DFT results

We ran PBE0-D4//rev-vdW-DF2 on solid Co(C6H10)(C5H5) (C6H10 has SMILES C=C(C)C(=C)C) (molecular crystal, space group P21/c, 4 formula units per primitive cell) (remark: the same calculation in rev-vdW-DF2 missed its lab check on differences between like compounds; melting and decomposition are ignored; this method overstates metal-organics' vapor pressures, on average over tenfold; a very soft mode may overstate the entropy and pressure) and found that its log10 vapour pressure (Pa) at 0 °C is 1.7, its log10 vapour pressure (Pa) at 25 °C is 2.9, its log10 vapour pressure (Pa) at 50 °C is 3.9, its log10 vapour pressure (Pa) at 100 °C is 5.4 and its temperature for a sublimation pressure of 1 Torr is 282 K. When solid Zn2(S2CNEt2)4 (molecular crystal, space group P21/c, 2 formula units per primitive cell) is calculated with r²SCAN+rVV10//rev-vdW-DF2 (remark: the same calculation in rev-vdW-DF2 missed its lab check on differences between like compounds; melting and decomposition are ignored), the log10 vapour pressure (Pa) at 25 °C is -9.4, the log10 vapour pressure (Pa) at 175 °C is -0.2, the log10 vapour pressure (Pa) at 225 °C is 1.7, the log10 vapour pressure (Pa) at 275 °C is 3.2 and the temperature for a sublimation pressure of 1 Torr is 512 K. We ran rev-vdW-DF2 on solid Ga(C3H9As)I3 (C3H9As has SMILES C[As](C)C) (molecular crystal, space group P-1) (remark: this method missed its lab check on differences between like compounds; melting and decomposition are ignored; this method overstates metal-organics' vapor pressures, on average over tenfold; this functional's sublimation energies depend on the pseudopotentials) and found that its log10 vapour pressure (Pa) at 25 °C is -3.1, its log10 vapour pressure (Pa) at 100 °C is 0.7, its log10 vapour pressure (Pa) at 150 °C is 2.5, its log10 vapour pressure (Pa) at 200 °C is 3.9 and its temperature for a sublimation pressure of 1 Torr is 411 K. We ran PBE0-D4//rev-vdW-DF2 on solid Zn(C11H25NPSe)2 (C11H25NPSe has SMILES CC(C)N=P([Se-])(C(C)(C)C)C(C)(C)C) (molecular crystal, space group P21) (remark: the same calculation in rev-vdW-DF2 missed its lab check on differences between like compounds; melting and decomposition are ignored; this method overstates metal-organics' vapor pressures, on average over tenfold) and found that its log10 vapour pressure (Pa) at 25 °C is -5.1, its log10 vapour pressure (Pa) at 200 °C is 3.0, its log10 vapour pressure (Pa) at 250 °C is 4.4, its log10 vapour pressure (Pa) at 300 °C is 5.4 and its temperature for a sublimation pressure of 1 Torr is 443 K. When solid Zr(C5H4Me)2Cl2 (molecular crystal, space group Pnma, 4 formula units per primitive cell, hypothetical packing copied from the Hf analogue) is calculated with r²SCAN+rVV10//rev-vdW-DF2 (remark: the same calculation in rev-vdW-DF2 missed its lab check on differences between like compounds; melting and decomposition are ignored), the log10 vapour pressure (Pa) at 25 °C is -5.0, the log10 vapour pressure (Pa) at 100 °C is -0.7, the log10 vapour pressure (Pa) at 150 °C is 1.3, the log10 vapour pressure (Pa) at 200 °C is 2.9 and the temperature for a sublimation pressure of 1 Torr is 448 K. We ran r²SCAN+rVV10//rev-vdW-DF2 on Fe(CO)5 in the solid state (molecular crystal, space group C2/c, 2 formula units per primitive cell) (remark: the same calculation in rev-vdW-DF2 missed its lab check on differences between like compounds; melting and decomposition are ignored) and found that its log10 vapour pressure (Pa) at -100 °C is -3.9, its log10 vapour pressure (Pa) at -50 °C is 0.3, its log10 vapour pressure (Pa) at 0 °C is 2.9, its log10 vapour pressure (Pa) at 25 °C is 3.8 and its temperature for a sublimation pressure of 1 Torr is 256 K. When Ti(C5H5)2Cl2 in the solid state (molecular crystal, space group P-1, 4 formula units per primitive cell, hypothetical packing copied from the Zr analogue) is calculated with rev-vdW-DF2 (remark: this method missed its lab check on differences between like compounds; melting and decomposition are ignored; this method overstates metal-organics' vapor pressures, on average over tenfold; this functional's sublimation energies depend on the pseudopotentials), the log10 vapour pressure (Pa) at 25 °C is -4.3, the log10 vapour pressure (Pa) at 125 °C is 0.6, the log10 vapour pressure (Pa) at 175 °C is 2.3, the log10 vapour pressure (Pa) at 225 °C is 3.6 and the temperature for a sublimation pressure of 1 Torr is 443 K. We ran r²SCAN+rVV10//rev-vdW-DF2 on solid In(iPr-amd)3 (molecular crystal, space group R3, 1 formula unit per primitive cell, an ordered model of a disordered crystal) (remark: the same calculation in rev-vdW-DF2 missed its lab check on differences between like compounds; melting and decomposition are ignored) and found that its log10 vapour pressure (Pa) at 25 °C is -6.1, its log10 vapour pressure (Pa) at 125 °C is 0.0, its log10 vapour pressure (Pa) at 175 °C is 2.0, its log10 vapour pressure (Pa) at 225 °C is 3.7 and its temperature for a sublimation pressure of 1 Torr is 450 K. When solid Ru(tfac)2(CO)2 (molecular crystal, space group P-1, 2 formula units per primitive cell, an ordered model of a disordered crystal) is calculated with PBE0-D4//rev-vdW-DF2 (remark: the same calculation in rev-vdW-DF2 missed its lab check on differences between like compounds; melting and decomposition are ignored; this method overstates metal-organics' vapor pressures, on average over tenfold), the log10 vapour pressure (Pa) at 0 °C is 0.0, the log10 vapour pressure (Pa) at 25 °C is 1.5, the log10 vapour pressure (Pa) at 50 °C is 2.8, the log10 vapour pressure (Pa) at 100 °C is 4.8 and the temperature for a sublimation pressure of 1 Torr is 309 K. When solid Ta2I10 (molecular crystal, space group P-1, 1 formula unit per primitive cell, hypothetical packing copied from the Nb analogue) is calculated with r²SCAN-D4//rev-vdW-DF2 (remark: the same calculation in rev-vdW-DF2 missed its lab check on differences between like compounds; melting and decomposition are ignored; the crystal's vibrations may need more k-points), the log10 vapour pressure (Pa) at 25 °C is -1.2, the log10 vapour pressure (Pa) at 225 °C is 5.4, the log10 vapour pressure (Pa) at 275 °C is 6.3, the log10 vapour pressure (Pa) at 325 °C is 7.0 and the temperature for a sublimation pressure of 1 Torr is 372 K. We ran rev-vdW-DF2 on solid In3(C2H6Sb)3(Me)6 (C2H6Sb has SMILES [CH3][Sb-][CH3]) (molecular crystal, space group P21/c, 4 formula units per primitive cell) (remark: this method missed its lab check on differences between like compounds; melting and decomposition are ignored; this method overstates metal-organics' vapor pressures, on average over tenfold; a very soft mode may overstate the entropy and pressure; this functional's sublimation energies depend on the pseudopotentials) and found that its log10 vapour pressure (Pa) at 25 °C is -3.0, its log10 vapour pressure (Pa) at 50 °C is -1.0, its log10 vapour pressure (Pa) at 100 °C is 2.2, its log10 vapour pressure (Pa) at 150 °C is 4.7 and its temperature for a sublimation pressure of 1 Torr is 371 K. When solid Ti2(C6H15NSi)2(NMe2)4 (C6H15NSi has SMILES CC(C)(C)[Si](C)(C)[N-2]) (molecular crystal, space group P21/c, 2 formula units per primitive cell) is calculated with r²SCAN+rVV10//rev-vdW-DF2 (remark: the same calculation in rev-vdW-DF2 missed its lab check on differences between like compounds; melting and decomposition are ignored), the log10 vapour pressure (Pa) at 25 °C is -7.7, the log10 vapour pressure (Pa) at 125 °C is -0.9, the log10 vapour pressure (Pa) at 175 °C is 1.3, the log10 vapour pressure (Pa) at 225 °C is 3.0 and the temperature for a sublimation pressure of 1 Torr is 471 K. When solid Ru(C6H4N)(C5H5) (C6H4N has SMILES [N-]=C=C1C=CC=C1) (molecular crystal, space group P212121, 4 formula units per primitive cell, hypothetical packing copied from the Fe analogue) is calculated with rev-vdW-DF2 (remark: this method missed its lab check on differences between like compounds; melting and decomposition are ignored; this method overstates metal-organics' vapor pressures, on average over tenfold; this functional's sublimation energies depend on the pseudopotentials), the log10 vapour pressure (Pa) at 25 °C is -1.7, the log10 vapour pressure (Pa) at 50 °C is -0.4, the log10 vapour pressure (Pa) at 100 °C is 1.8, the log10 vapour pressure (Pa) at 150 °C is 3.4 and the temperature for a sublimation pressure of 1 Torr is 383 K. We ran r²SCAN-D4//rev-vdW-DF2 on solid Co(C5H5)2 (molecular crystal, space group P21/c, 2 formula units per primitive cell, hypothetical packing copied from the Fe analogue) (remark: the same calculation in rev-vdW-DF2 missed its lab check on differences between like compounds; melting and decomposition are ignored; this method overstates metal-organics' vapor pressures, on average over tenfold; the crystal's vibrations may need more k-points) and found that its log10 vapour pressure (Pa) at 0 °C is 1.2, its log10 vapour pressure (Pa) at 25 °C is 2.3, its log10 vapour pressure (Pa) at 50 °C is 3.2, its log10 vapour pressure (Pa) at 100 °C is 4.7 and its temperature for a sublimation pressure of 1 Torr is 294 K. When solid Fe(C6H5O)(C5H5) (C6H5O has SMILES [O-]C=C1C=CC=C1) (molecular crystal, space group P212121, 4 formula units per primitive cell) is calculated with r²SCAN-D4//rev-vdW-DF2 (remark: the same calculation in rev-vdW-DF2 missed its lab check on differences between like compounds; melting and decomposition are ignored; this method overstates metal-organics' vapor pressures, on average over tenfold), the log10 vapour pressure (Pa) at 25 °C is 0.7, the log10 vapour pressure (Pa) at 75 °C is 2.9, the log10 vapour pressure (Pa) at 125 °C is 4.4 and the temperature for a sublimation pressure of 1 Torr is 329 K. When solid Co(cod)(C5H5) (molecular crystal, space group P21/c, 4 formula units per primitive cell) is calculated with rev-vdW-DF2 (remark: this method missed its lab check on differences between like compounds; melting and decomposition are ignored; this method overstates metal-organics' vapor pressures, on average over tenfold; a very soft mode may overstate the entropy and pressure; this functional's sublimation energies depend on the pseudopotentials), the log10 vapour pressure (Pa) at 25 °C is -1.3, the log10 vapour pressure (Pa) at 50 °C is 0.0, the log10 vapour pressure (Pa) at 100 °C is 2.1, the log10 vapour pressure (Pa) at 150 °C is 3.7 and the temperature for a sublimation pressure of 1 Torr is 373 K. We ran PBE0-D4//rev-vdW-DF2 on solid Sn2(OiPr)2Cl2 (molecular crystal, space group P21/c, 2 formula units per primitive cell) (remark: the same calculation in rev-vdW-DF2 missed its lab check on differences between like compounds; melting and decomposition are ignored; this method overstates metal-organics' vapor pressures, on average over tenfold; the molecule's bonding changes as it leaves the crystal) and found that its log10 vapour pressure (Pa) at 25 °C is -4.5, its log10 vapour pressure (Pa) at 125 °C is 1.2, its log10 vapour pressure (Pa) at 175 °C is 3.0, its log10 vapour pressure (Pa) at 225 °C is 4.5 and its temperature for a sublimation pressure of 1 Torr is 422 K. We ran r²SCAN-D4//rev-vdW-DF2 on Au(PF3)Cl in the solid state (molecular crystal, space group Pnma, 4 formula units per primitive cell) (remark: the same calculation in rev-vdW-DF2 missed its lab check on differences between like compounds; melting and decomposition are ignored) and found that its log10 vapour pressure (Pa) at 0 °C is -1.9, its log10 vapour pressure (Pa) at 25 °C is -0.5, its log10 vapour pressure (Pa) at 50 °C is 0.6, its log10 vapour pressure (Pa) at 100 °C is 2.4 and its temperature for a sublimation pressure of 1 Torr is 363 K. When SnBr4 in the solid state (molecular crystal, space group P21/c, 4 formula units per primitive cell) is calculated with r²SCAN-D4//rev-vdW-DF2 (remark: the same calculation in rev-vdW-DF2 missed its lab check on differences between like compounds; melting and decomposition are ignored), the log10 vapour pressure (Pa) at -25 °C is 2.6, the log10 vapour pressure (Pa) at 25 °C is 4.4, the log10 vapour pressure (Pa) at 75 °C is 5.7 and the temperature for a sublimation pressure of 1 Torr is 238 K. We ran r²SCAN-D4//rev-vdW-DF2 on solid W2Br8S2 (molecular crystal, space group P21/c, 2 formula units per primitive cell) (remark: the same calculation in rev-vdW-DF2 missed its lab check on differences between like compounds; melting and decomposition are ignored; the crystal's vibrations may need more k-points) and found that its log10 vapour pressure (Pa) at 25 °C is 0.7, its log10 vapour pressure (Pa) at 75 °C is 2.8, its log10 vapour pressure (Pa) at 125 °C is 4.3, its log10 vapour pressure (Pa) at 175 °C is 5.4 and its temperature for a sublimation pressure of 1 Torr is 330 K. When solid Ga2(NMe2)4(Me)2 (molecular crystal, space group P21/c, 4 formula units per primitive cell, an ordered model of a disordered crystal) is calculated with PBE0-D4//rev-vdW-DF2 (remark: the same calculation in rev-vdW-DF2 missed its lab check on differences between like compounds; melting and decomposition are ignored; this method overstates metal-organics' vapor pressures, on average over tenfold), the log10 vapour pressure (Pa) at 25 °C is 0.9, the log10 vapour pressure (Pa) at 75 °C is 3.3, the log10 vapour pressure (Pa) at 125 °C is 5.0 and the temperature for a sublimation pressure of 1 Torr is 322 K. When solid Rh(C8H12)(C9H7) (C8H12 has SMILES CC1=C(C)C(C)=C1C, C9H7 has SMILES c1cc[c-]2cccc2c1) (molecular crystal, space group P21, 2 formula units per primitive cell, hypothetical packing copied from the Co analogue) is calculated with PBE0-D4//rev-vdW-DF2 (remark: the same calculation in rev-vdW-DF2 missed its lab check on differences between like compounds; melting and decomposition are ignored; this method overstates metal-organics' vapor pressures, on average over tenfold), the log10 vapour pressure (Pa) at 25 °C is 0.8, the log10 vapour pressure (Pa) at 75 °C is 3.1, the log10 vapour pressure (Pa) at 125 °C is 4.7 and the temperature for a sublimation pressure of 1 Torr is 325 K. We ran rev-vdW-DF2 on solid Ta2(OiPr)8(OMe)2 (molecular crystal, space group P-1, 1 formula unit per primitive cell) (remark: this method missed its lab check on differences between like compounds; melting and decomposition are ignored; this method overstates metal-organics' vapor pressures, on average over tenfold; a very soft mode may overstate the entropy and pressure; this functional's sublimation energies depend on the pseudopotentials) and found that its log10 vapour pressure (Pa) at 25 °C is -5.2, its log10 vapour pressure (Pa) at 100 °C is 0.0, its log10 vapour pressure (Pa) at 150 °C is 2.4, its log10 vapour pressure (Pa) at 200 °C is 4.3 and its temperature for a sublimation pressure of 1 Torr is 417 K. We ran r²SCAN-D4//rev-vdW-DF2 on solid Zn(tmeda)(C8H4F3O2S)2 (C8H4F3O2S has SMILES O=C(C=C([O-])C(F)(F)F)c1cccs1) (molecular crystal, space group P21/c, 4 formula units per primitive cell) (remark: the same calculation in rev-vdW-DF2 missed its lab check on differences between like compounds; melting and decomposition are ignored; this method overstates metal-organics' vapor pressures, on average over tenfold; a very soft mode may overstate the entropy and pressure) and found that its log10 vapour pressure (Pa) at 25 °C is -5.6, its log10 vapour pressure (Pa) at 150 °C is 1.7, its log10 vapour pressure (Pa) at 200 °C is 3.5, its log10 vapour pressure (Pa) at 250 °C is 5.0 and its temperature for a sublimation pressure of 1 Torr is 434 K.